First-principles data

At the LDA level, the point defect V_{S} (q = 0) in a sheet of niobium disulfide (36-atom cell, S-rich) (remark: doubtful) shows a formation energy of 1.81 eV.
At the r2SCAN level, a neutral As interstitial in Al2AsSb in P3m1 (36-atom cell, from the pure elements) (remark: doubtful: it includes the strain energy of another functional's geometry) shows a formation energy of 2.30 eV.
According to PET-MAD-S 1.6 (machine-learned potential), the point defect F_{i} (q = 0) in hexagonal WZrSb2Cl2 in No. 187 (24-atom cell, from the pure elements) (remark: doubtful: it includes the strain energy of another functional's geometry) has a formation energy of -3.18 eV.
According to PBE, the point defect Ga_{As} (q = 0) in SC16 gallium arsenide in No. 205 (32-atom cell, Ga-rich) has a formation energy of 0.64 eV.
At the RPBE+D3 level, a neutral S interstitial in SnGeSSe3 in P3m1 (24-atom cell, from the pure elements) (remark: doubtful: it includes the strain energy of another functional's geometry) shows a formation energy of 0.66 eV.
At the PET-OMat-S (machine-learned potential) level, the point defect Rh_{Ru} (q = 0) in rhombohedral Ru2RhNiAl4 in No. 166 (32-atom cell, from the pure elements) shows a formation energy of -0.69 eV.
According to MACE-MPA-0 (machine-learned potential), the point defect V_{O} (q = 0) in orthorhombic Ba2OI2 in No. 72 (30-atom cell, from the pure elements) has a formation energy of 6.03 eV.
According to PBEsol, a neutral W vacancy in scheelite SrWO4 in I41/a (24-atom cell, from the pure elements) has a formation energy of 17.53 eV.
According to LDA, the point defect V_{O} (q = 0) in β-CdH2O2 (30-atom cell, from the pure elements) (remark: doubtful: it includes the strain energy of another functional's geometry) has a formation energy of 3.80 eV.
At the PBEsol level, the point defect V_{Ba} (q = 0) in hexagonal ordered Ba0.75Sr0.25 in No. 194 (24-atom cell, Sr-rich) shows a formation energy of 1.16 eV.
At the PBE level, a neutral Bi-on-Ga antisite (site 2 of 2) in Ga2AlBi3 in P3m1 (24-atom cell, from the pure elements) shows a formation energy of 0.97 eV.
At the PBEsol level, a neutral H interstitial in willemite-II Si3N4 in I-43d (28-atom cell, Si-rich) shows a formation energy of 2.94 eV.